Calculated properties

Calculations on a neutral Ta-on-Si antisite in TaSiC2 (P6_3mc, #186) (32-atom cell, from the pure elements) with PET-MAD-S 1.6 (machine-learned potential) yield a formation enthalpy of 0.13 eV.